Computed values

Q: What does transition-state theory on HSE06-D3(BJ)//r2SCAN+rVV10 give for the etch step (*Si)2SiF2 + Br2(g) → (*Si)SiBrF2 + *SiBr (Br2 breaking the Si-Si back bond; once the site has reacted with 1 F2) on Si(111) with a single fluorine atom chemisorbed on each first-layer silicon atom (computational cell spanning 1.15 nm² in the surface plane) (remark: r2SCAN+rVV10 missed its lab check on barriers; a lower path may exist; an adsorbed atom starts beneath the surface)?
A: The log10 reaction rate (s⁻¹ per free site, from gas, 1 Torr, 25 °C) is -9.3, the log10 reaction rate (s⁻¹ per free site, from gas, 1 Torr, 250 °C) is -4.4, the log10 reaction rate (s⁻¹ per free site, from gas, 1 Torr, 600 °C) is -1.6, the log₁₀ of the surface reaction rate constant k (s⁻¹) from the adsorbed state at 25 °C is -2.5, the log₁₀ of the surface reaction rate constant k (s⁻¹) from the adsorbed state at 250 °C is 3.8 and the log₁₀ of the surface reaction rate constant k (s⁻¹) from the adsorbed state at 600 °C is 7.2.

Task: estimate the r2SCAN+rVV10 result for the band of the Al-O stretch of OH bonded to two Al and Ru (one mode per cell) at the reacting site after the step O-H* + RuCp2 → O-Ru(C5H5)* + CpH on OH-terminated α-Al2O3(0001) with 15.3 bridging OH nm⁻² (cell covering 1.4 square nanometres) (remark: such values missed their lab check in r2SCAN+rVV10; the product may have lower forms; less sure, as it couples to atoms that were held).
Answer: harmonic vibrational wavenumber ν̃ 664 cm-1 and ν̃_harm with H replaced by ²H 660 cm-1